Calculated properties

Crystal & Space group & Method & Result \\
\hline
Ge2 O6 Sn1 & C2/c & r2SCAN meta-GGA & electronic permittivity by r2SCAN 3.29 \\
ordered Mg0.2Hg0.8Se & I-4m2 & r2SCAN+rVV10 & volume 28.4 Å³/atom \\